Computed values

We ran PET-OMat-S (machine-learned potential) on Ge6SSe3Te2 (C2/m) and found that its atomic volume is 24.1 Å3/atom.
We ran PBE0@PBE on a freestanding sheet of ordered GeSe0.5Te0.5 (uniaxial strain of +2% in the sheet plane, transverse to the shortest primitive vector, no Poisson relaxation) and found that its calculated direct band gap is 1.789 eV.
We ran DFT-r2SCAN on B3Ir2 (C2/m) (ε_[001] = -0.75%, uniaxial) and found that its electronic density of states near the Fermi level (within about 0.2 eV) is 0.289 states/eV per atom, its E(ε) − E(0) is 0.340 meV atom⁻¹ and its uniaxial stress (tension positive) is -1.433 GPa.
We ran DFT-PBE on rhodium monotelluride (RhTe) (Fm-3m) and found that its calculated energy gap is 0.00 eV.
We ran DFT-PBEsol on CuF4Sc (R-3m) and found that its calculated direct band gap is 0.762 eV.
When lead scandium tantalum oxide (Pb2ScTaO6) (Pmm2) is calculated with DFT (LDA), the enthalpy of formation is -2.78 eV/atom.
We ran r²SCAN+rVV10 on Co2Cu (P-3m1) and found that its magnetic moment per atom is 1.19 μB/atom.
When Co2PdRuSi8 (P4/mmm) (pressure: 8 GPa) is calculated with DFT-PBE, the atomic volume is 13.5 Å3/atom.